Simulation summary

WS2 (tungsten sulfide) [P6_3/mmc, #194], lattice fixed to that of WSe2 / rev-vdW-DF2 / bulk modulus B0: 27 GPa; vs measured: unstrained WS2 (P63/mmc): bulk modulus = 61 GPa
ordered Cr2S1.5Se1.5 [R3, #146] / DFT-HSE06 / calculated electronic band gap: 0.78 eV
CsRbSiBrI5 [Imm2, #44] / DFT-r2SCAN (remark: doubtful) / mh* (harmonic average over directions): 0.860 m0
Ru4Rh2CoIrAl8 [Cmmm, #65] / vdW-DF-C09 / density of electronic states g(E) within roughly 0.4 eV on either side of the Fermi level: 0.450 states/eV per atom
intermetallic Mo2Co [Fm-3m, #225] / DFT-PBEsol / atomic volume: 15.1 Å^3/atom
TiSnS2Se2 [P3m1, #156], (0001)-plane biaxial strain: -2% / PBE+D3(BJ) / atomic volume: 21.4 Å^3/atom
Sc5GaN6 (scandium gallium nitride) [P3m1, #156], lattice fixed to that of In5GaN6 / DFT-HSE06 / calculated direct band gap: 3.230 eV
Ba2Mn2OSe2F2 [I4/mmm, #139], FM state / DFT-PBE / net magnetization: 1.11 μB/atom